DFT results

amorphous SiO2 with 4.1 OH per nm², band of the O-H stretch of OH bonded to Hf (the lower in wavenumber of 2 such; one mode per cell) at the reacting site before the step O-H* + O-Hf(OH)3* → (O)2Hf(OH)2* + H2O (earlier: HfCl4 binds at O-H and loses Cl as HCl, then H2O replaces the grafted group's Cl with OH, releasing HCl (three times)), 1.5 nm² cell by rev-vdW-DF2 (remark: not checked against measurements; one small patch, and a learned potential made the glass) => absolute IR intensity A per cell (E-field perpendicular to the surface) 29 km/mol
H-terminated Si(001)-(2×1), band of the rock of SiH2 bonded to two Si (one mode per cell) at the reacting site before the step H* + H* → H2(g) (with one atom from each of two neighbouring top atoms that aren't dimerised (SiH-H and SiH-H); each site atom also has an outer H), slab model with a cell area of 2.4 nm² by r2SCAN+rVV10 (remark: not checked against measurements; less sure, as it couples to atoms that were held) => absolute IR intensity A per cell (E-field perpendicular to the surface) 0.0 km/mol